PET-OMat-S (machine-learned potential) predicts that ClNNi2 in #115 (remark: without LO-TO splitting) has a highest Γ-point phonon frequency of 650 cm⁻¹.

WC gives BrFRb2 in #127 (under uniaxial strain of -0.5% in the [100] direction) a strain energy of 0.064 meV per atom and a uniaxial stress (tension positive) of -0.148 GPa.